Formula & Space group & Case & Theory & Remark & Result \\
\hline
dititanium nitride (Ti2N) & P-3m1, no. 164 & - & HSE06 & - & lowest Γ-point phonon frequency excluding acoustic modes (imaginary reported as negative) 209.1 cm-1 \\
CMo2 & P-3m1, no. 164 & - & OFR2 & - & electronic density of states near the Fermi level (within about 0.4 eV) 0.536 states/eV per atom \\
BaZrAsPO8 & Cm, no. 8 & biaxial ε∥ = -1.6%, (001) plane & DSH & - & computed band gap Eg 8.29 eV \\
BaPdPO6 & P312, no. 149 & - & HSE06 & - & cell volume per atom 13.4 Å3/atom \\
CuAgMnSbS4 & I-4, no. 82 & - & rMS-RPBEl & - & magnetic moment per atom 0.51 Bohr magnetons per atom \\
Ru2RhAl3 & Cmmm, no. 65 & at the lattice parameters of Ru2NiAl3 & HSE06 & without LO-TO splitting & highest-frequency Γ mode without LO–TO splitting 373 cm-1 \\
Rb4AuBr3 & Cmmm, no. 65 & - & HSE06 & without LO-TO splitting & highest-frequency Γ mode without LO–TO splitting 87 cm-1 \\
zirconium ditelluride (ZrTe2) & R-3m, no. 166 & under uniaxial strain of +2.4% in the [11-20] direction, other dimensions fixed & LDA & - & electronic density of states near the Fermi level (within about 0.2 eV) 0.282 states/eV per atom; avg. Fermi velocity vF 4.366 10⁵ m/s \\